DFT results

RhO2 (Pa-3), (110) surface, 10.2 Å film by r2SCAN+D3(BJ)-ATM → average DOS within approximately ±0.2 eV of the Fermi level 0.722 states/eV per atom
IrRh2In4, slab model of the (10-11) surface, roughly 8 angstroms thick, using the ordered phase's crystallographic axes by DFT-HSE06 → average DOS within approximately ±0.2 eV of the Fermi level 0.441 states/eV per atom
TiRh2, slab model of the (010) surface, ~8 Å thick, outermost Rh replaced by Ir by DFT-PBEsol → average DOS within approximately ±0.2 eV of the Fermi level 0.874 states/eV per atom
HfPdIn (P-62m), (10-10) facet, slab thickness = 6.6 Å by r2SCAN+SOC → average DOS within approximately ±0.2 eV of the Fermi level 0.851 states/eV per atom
SrMg4Ga2 (Cmmm), (100) facet, slab thickness = 6.8 Å by DFT-PBEsol → average DOS within approximately ±0.2 eV of the Fermi level 0.806 states/eV per atom
V (Pm-3n), (001) facet, slab thickness = 6.5 Å by DFT-r2SCAN → average DOS within approximately ±0.2 eV of the Fermi level 1.470 states/eV per atom
Co2Ni2Cu (P-3m1), (10-10) surface, 8.5 Å film by DFT (LDA) → average DOS within approximately ±0.2 eV of the Fermi level 1.128 states/eV per atom, spin polarization ratio near the Fermi energy -67.42 %, maximum atom-resolved spin moment 1.910 μ_B
Ba3Ca (P-6m2), (11-20) facet, slab thickness = 6.3 Å by HSEsol (remark: doubtful: a label or description may not fit the structure that was computed) → average DOS within approximately ±0.2 eV of the Fermi level 1.264 states/eV per atom
Ti2Si (P-62m) by DFT-HSE06 → average DOS within approximately ±0.2 eV of the Fermi level 0.387 states/eV per atom
IrPd2Sn4 (R-3m) by HSE12 → average DOS within approximately ±0.2 eV of the Fermi level 0.267 states/eV per atom
CoNi5 (Cmmm), (100) facet, slab thickness = 10.4 Å by r2SCAN+rVV10 → average DOS within approximately ±0.2 eV of the Fermi level 0.980 states/eV per atom, spin polarization ratio near the Fermi energy -76.22 %, maximum atom-resolved spin moment 2.130 μ_B
Zr2Rh2Ag (P4/mbm), (100) surface, 7.5 Å film by SCAN+rVV10 (remark: doubtful) → average DOS within approximately ±0.2 eV of the Fermi level 0.852 states/eV per atom
Ca3Ni2Ga3 (C2/m) by DFT-r2SCAN → average DOS within approximately ±0.2 eV of the Fermi level 0.476 states/eV per atom
Ag, (311) facet, slab thickness = 8.6 Å by DFT-PBEsol → average DOS within approximately ±0.2 eV of the Fermi level 0.316 states/eV per atom
Y2ZrP3 (I4/mmm), (100) surface, 5.8 Å film by DFT-r2SCAN → average DOS within approximately ±0.2 eV of the Fermi level 0.433 states/eV per atom
Nb5WMo4 (P4/mmm), (101) facet, slab thickness = 12.5 Å by DFT-HSE06 (remark: doubtful) → average DOS within approximately ±0.2 eV of the Fermi level 0.685 states/eV per atom
Ti2AlO5 (Cmcm), (001) surface, 4.8 Å film by DFT-HSE06 → average DOS within approximately ±0.2 eV of the Fermi level 0.365 states/eV per atom
Hf3PdNi2Al3 (P-62m), (10-10) facet, slab thickness = 6.0 Å by r2SCAN+rVV10 → average DOS within approximately ±0.2 eV of the Fermi level 0.899 states/eV per atom
TiNb3Ga2, (010) film, about 13 Å thick (on the ordered crystal's own axes), with Al for the outermost Ga by DFT-PBEsol → average DOS within approximately ±0.2 eV of the Fermi level 1.000 states/eV per atom
InAlPSb (P21/m), (001) surface, 9.7 Å film by DFT-HSE06 → average DOS within approximately ±0.2 eV of the Fermi level 0.340 states/eV per atom
CaPd2Sn (Pmmn), (100) facet, slab thickness = 11.4 Å by r2SCAN-L → average DOS within approximately ±0.2 eV of the Fermi level 0.459 states/eV per atom
Zr6VGa2, slab model of the (10-10) surface, ≈13-Å-thick layer with the outermost Ga substituted by Al, indices in the ordered crystal's lattice basis by DFT-PBEsol → average DOS within approximately ±0.2 eV of the Fermi level 1.136 states/eV per atom, spin polarization ratio near the Fermi energy 0.73 %, maximum atom-resolved spin moment 0.075 μ_B
TaVRuAl (F-43m), (110) surface, 8.7 Å film by DFT-r2SCAN → average DOS within approximately ±0.2 eV of the Fermi level 0.624 states/eV per atom, spin polarization ratio near the Fermi energy 9.76 %, maximum atom-resolved spin moment 2.338 μ_B
NbFeGe (Pnma), (010) facet, slab thickness = 7.6 Å by vdW-DF → average DOS within approximately ±0.2 eV of the Fermi level 0.862 states/eV per atom, spin polarization ratio near the Fermi energy -10.63 %, maximum atom-resolved spin moment 2.625 μ_B